Calculated properties

1. Ta3MoVSe10 in R3m, neutral Mo on the Se site (site 9 of 10), calculated in a cell of 45 atoms: HSE06 net μ_spin per cell 9.007 μ_B, largest atomic spin magnetic moment 1.343 μ_B
2. Cs3MnH5 in I4/mcm, neutral Li in an interstitial position, calculated in a cell of 36 atoms: WC net μ_spin per cell 19 μ_B, largest atomic spin magnetic moment 3.963 μ_B
3. rutile PbO2, Sc atom occupying a Pb lattice site, 1/8 substitution: HSE12s (remark: doubtful) net μ_spin per cell 1 μ_B, largest atomic spin magnetic moment 0.201 μ_B
4. InGaSe2 in Pmm2, Pb atom occupying a Ga lattice site (site 2 of 2), 1/8 substitution: rVV10 (remark: doubtful) net μ_spin per cell 0.222 μ_B, largest atomic spin magnetic moment 0.034 μ_B
5. CuCNS in P63mc, Rh atom occupying a Cu lattice site, 25% Rh substitution: PBEsol (remark: doubtful) net μ_spin per cell 0.250 μ_B, largest atomic spin magnetic moment 0.156 μ_B
6. In2AlPAs2 in P3m1, neutral P vacancy (next to 3 Al and 1 In), calculated in a cell of 48 atoms: PBEsol (remark: doubtful) net μ_spin per cell 0.048 μ_B, largest atomic spin magnetic moment 0.003 μ_B
7. γ-Mg2GeO4, Bi atom occupying a Ge lattice site, 1/8 substitution: LDA net μ_spin per cell 0.996 μ_B, largest atomic spin magnetic moment 0.153 μ_B
8. Ba2SrB2O6 in C2/m, neutral Li interstitial, 33-atom cell: PBEsol (remark: doubtful: the cell isn't fully relaxed) net μ_spin per cell 0.925 μ_B, largest atomic spin magnetic moment 0.058 μ_B
9. SrCa5O6 in C2/m, Na substituting for Ca (site 1 of 3), 1 in 15: PBEsol (remark: doubtful) net μ_spin per cell 0.453 μ_B, largest atomic spin magnetic moment 0.078 μ_B
10. RbVOBr4 in C2, neutral H in an interstitial position, calculated in a cell of 28 atoms: r2SCAN+D3(BJ) net μ_spin per cell 1 μ_B
11. La2W3O12 in C2/c, Pb atom occupying a W lattice site (4-fold site), 1/6 substitution: PBEsol net μ_spin per cell 2 μ_B, largest atomic spin magnetic moment 0.463 μ_B
12. Mn4ZnGaC2 in P-6m2, neutral Mn on the Ga site, calculated in a cell of 32 atoms: rev-vdW-DF2 (remark: doubtful: the result may owe much to the strain of another method's geometry) net μ_spin per cell 35.2 μ_B, largest atomic spin magnetic moment 3.428 μ_B
13. InTeI in C2/m, neutral Te on the I site, calculated in a cell of 36 atoms: vdW-DF-cx net μ_spin per cell 1 μ_B, largest atomic spin magnetic moment 0.711 μ_B
14. La2NiTiO6 in R-3, neutral O vacancy, 30-atom cell: r2SCAN (remark: not the ground state) net μ_spin per cell 6 μ_B, largest atomic spin magnetic moment 1.658 μ_B
15. Cu2CdSnTe4 in I-42m, Mn atom occupying a Cu lattice site, 10% Mn substitution: PBEsol (remark: doubtful: the moment doesn't fit the electron count, so bands are partly filled on this k-mesh) net μ_spin per cell 4.75 μ_B, largest atomic spin magnetic moment 4.088 μ_B
16. Co7Pd3 in P-6m2: PBEsol net μ_spin per cell 38.78 μ_B, largest atomic spin magnetic moment 1.911 μ_B
17. Cs2IrPdO6 in P-3m1, neutral Cs vacancy, calculated in a cell of 30 atoms: PBEsol (remark: not the ground state) net μ_spin per cell 8 μ_B, largest atomic spin magnetic moment 1.037 μ_B
18. monoclinic GaTe in C2/m, Hg substituting for Ga (site 1 of 3), 1 in 18: DSH net μ_spin per cell 1 μ_B, largest atomic spin magnetic moment 0.232 μ_B
19. Cs2BaThS4 in P2/m, As atom occupying a S lattice site (next to 1 Th), 25% As substitution: optB86b-vdW (remark: doubtful: the moment doesn't fit the electron count, so bands are partly filled on this k-mesh) net μ_spin per cell 0.600 μ_B, largest atomic spin magnetic moment 0.202 μ_B
20. CaPd12 in P6/mmm, Ni atom occupying a Pd lattice site (10-fold site), 1/36 substitution: PBEsol (remark: doubtful) net μ_spin per cell 1.422 μ_B
21. RbCuO in I4/mmm, Ra atom occupying a Rb lattice site, 1/12 substitution: LDA (remark: doubtful) net μ_spin per cell 0.038 μ_B, largest atomic spin magnetic moment 0.001 μ_B
22. MgZn5S2Se4 in Cm, neutral Zn vacancy (site 3 of 5), calculated in a cell of 24 atoms: OFR2 (remark: doubtful: the moment doesn't fit the electron count, so bands are partly filled on this k-mesh) net μ_spin per cell 1.357 μ_B, largest atomic spin magnetic moment 0.194 μ_B
23. KMnCO3F in P-6c2, neutral K vacancy, calculated in a cell of 42 atoms: PBEsol+U (remark: not the ground state) net μ_spin per cell 29 μ_B, largest atomic spin magnetic moment 4.606 μ_B
24. Mg2Cd2SeTe3 in R3m, Bi atom occupying a Te lattice site (site 1 of 3), 1/12 substitution: r2SCAN+rVV10 (remark: doubtful: the moment doesn't fit the electron count, so bands are partly filled on this k-mesh) net μ_spin per cell 0.778 μ_B, largest atomic spin magnetic moment 0.231 μ_B